First-principles data

compound, symmetry, functional, G_VRH [GPa], VRH-averaged elastic modulus E [GPa], second-order elastic constant C11 [GPa], second-order elastic constant C12 [GPa], second-order elastic constant C13 [GPa], second-order elastic constant C33 [GPa]
Sc1 Zn1 Zr1, "P4/nmm, No. 129", SevenNet-l3i5 (machine-learned potential), 28.86, 77.64, 112.3, 61.51, 75.73, 101.9
PdNiBi, P-62m, HSE06, 26.61, 74.06, 155.5, 99.61, 94.92, 137.9